First-principles data

FeNb2Ta3 (Cmmm) was studied in PBEsol+DMFT, where its largest long-lived d-shell local moment in the paramagnetic state equals 0.421 Bohr magnetons and its maximum equal-time d-shell moment equals 1.866 Bohr magnetons.
Within HSE06 hybrid DFT, RuPS (100) (P2_1/c) (10.7 Å slab) is found to have a calculated minimum direct band gap of 1.067 eV.